| formula | system | theory | remark | result |
|---|---|---|---|---|
| H_i defect in amorphous In-Ga-Zn oxide, cation ratio In:Ga:Zn = 1:1:2 | S8 (162-atom structural model) | r²SCAN | a learned potential made the glass; not checked against measurements; the RPA puts such levels lower in energy | transition level below conduction band (+1/-1, between each charge's most stable site, counting only the hydride at -1) -0.95 eV |
| O-site N dopant in amorphous InGaZnO (In/Ga/Zn = 1/4/1) | site: O, original neighbors: Zn 1.96 Å, Zn 1.98 Å, Ga 2.02 Å, In 2.17 Å | DD-PBE0 | a learned potential made the glass; not checked against measurements, and a related check on crystals missed; a single hole may be bound too weakly; one site in one model; includes a lasting rearrangement of the glass | transition level below conduction band (+1/0) 1.11 eV; transition level above valence band (+1/0) 3.03 eV |
| self-trapped holes (a peroxide at charge +2) in amorphous In-Ga-Zn oxide (In:Ga:Zn = 3:1:2) | on atoms within a few Å of an O site at the top of the valence band, originally bonded to Zn at 1.86 Å, Zn at 1.92 Å, Zn at 1.96 Å | r²SCAN | a learned potential made the glass; not checked against measurements, and a related check on crystals missed; a single hole may be bound too weakly; one site in one model; the holes would rather be in the valence band | transition level below conduction band (+2/+1) 1.21 eV; transition level above valence band (+2/+1) -0.04 eV |
| interstitial H in amorphous InGaZnO4 (cooled at 3 K/ps) | mean over samples | DD-PBE0 | a learned potential made the glass; not checked against measurements; some of its traps are shallow in r2SCAN, and may ionise in a larger cell | transition level below conduction band (+1/-1, between each charge's most stable site) -0.27 eV |
| H_i defect in amorphous In-Ga-Zn oxide, cation ratio In:Ga:Zn = 2:1:2 | S5 (161-atom structural model) | HISS | a learned potential made the glass; not checked against measurements | transition level below conduction band (+1/-1, between each charge's most stable site, counting only the hydride at -1) -0.61 eV; transition level below conduction band (+1/-1, between each charge's most stable site) -0.61 eV |
| interstitial oxygen in amorphous Ga2O3 | site optimized at q = 0 to a peroxide unit, with Ga neighbors 1.95 and 1.97 Å from one O and 1.91 and 2.03 Å from the other | DD-PBE0 | a learned potential made the glass; not checked against measurements, and a related check on crystals missed; a single hole may be bound too weakly; one site in one model | transition level below conduction band (0/-1) 1.82 eV; transition level below conduction band (-1/-2) 2.39 eV; transition level above valence band (0/-1) 3.05 eV; transition level above valence band (-1/-2) 2.48 eV |
| H_i defect in amorphous In-Ga-Zn oxide, cation ratio In:Ga:Zn = 5:1:3 | S5 (168-atom structural model) | r²SCAN | a learned potential made the glass; not checked against measurements; the RPA puts such levels lower in energy; the trap may ionise in a larger cell | transition level below conduction band (+1/-1, between each charge's most stable site) -1.18 eV |
| O-site F dopant in amorphous InGaZnO (In/Ga/Zn = 1/3/2) | O site, originally CN = 3 with r(O–Ga) = 1.85, 1.87, 1.89 Å | DD-PBE0 | a learned potential made the glass; not checked against measurements; one site in one model; the ion has left its site, so it's more like an interstitial near a neutral vacancy | transition level below conduction band (+1/-1) 0.48 eV |